DFT results

We ran PBEsol on r2SCAN+rVV10 geometries on a free-standing (001) film of 6 cation layers cut from antipolar orthorhombic (Pbca) Hf0.5Zr0.5O2 (indexed on a 10.0 × 5.2 × 5.1 Å cell, Hf and Zr in alternate planes, bare, doped with 2 La for Hf and 1 O vacancy per 53 Å² cell, dopants in the second cation layer) (remark: the same calculation in r2SCAN+rVV10 missed its lab check; the doped film is only metastable with the dopants in the middle) and found that its segregation energy E_seg relative to the centre of the film (negative if favourable) is -0.684 eV per La.
When a substrate-free HfO2 film 6 cation layers thick, cut parallel to the (001) plane of the monoclinic P21/c crystal (2×1 cell, bare, La–F codoped (1 La for Hf, 1 F for O) per 53 Å² cell, dopants in the outermost cation layer) is calculated with r2SCAN+rVV10 (remark: this method missed its lab check), the segregation energy E_seg relative to the centre of the film (negative if favourable) is -3.178 eV per La.
We ran LDA on r2SCAN+rVV10 geometries on a freestanding (110)-oriented rutile TiO2 (P42/mnm) film 6 cation layers thick (p(2×1), clean surfaces, 1 La on Ti sites plus 1 H interstitial per 38 Å², dopants in the top cation layer) (remark: the same calculation in r2SCAN+rVV10 missed its lab check) and found that its segregation energy E_seg relative to the centre of the film (negative if favourable) is -1.918 eV per La.